low-density amorphous InGaZnO4 (5.53 g/cm³), O atom (bonded to 2 In and 1 Zn; 3.48 Å from the defect) at interstitial H (charge +1; as a hydroxyl; nearest metals Zn at 2.4 Å, In at 2.6 Å, In at 2.7 Å, Ga at 2.9 Å and In at 3.4 Å) by DFT-r2SCAN (remark: not checked against measurements; a learned potential made the glass; includes a lasting rearrangement of the glass; without the cell's charged background, about 0.2 eV higher per unit of positive charge; with the core hole its sign may differ) → O 1s XPS binding energy shift (initial-state approximation) referenced to the mean of all O sites in the defect-free film -0.23 eV, O 1s BE shift (initial state only, same atom, defective minus pristine) 0.23 eV